DFT results

gas-phase reaction AlMe2(CF3) → AlMe(CF3) + Me / a collision-limit estimate on PBE0-D3(BJ) (remark: not checked against measurements) / log10 of the upper-bound first-order rate constant (s⁻¹) in the high-pressure limit at 200 °C: -19.4 / log10 of the upper-bound first-order rate constant (s⁻¹) in the high-pressure limit at 300 °C: -12.9 / log10 of the upper-bound first-order rate constant (s⁻¹) in the high-pressure limit at 400 °C: -8.4
bare monoclinic HfO2(-111), reaction ZrCl4 → ZrCl3* + Cl* (dissociative adsorption), periodic surface cell, 1.31 nm² / r²SCAN+rVV10 / Zr-O bond length of the newly formed bond in the product: 1.95 angstrom / Cl-Hf bond length of the newly formed bond in the product: 2.99 angstrom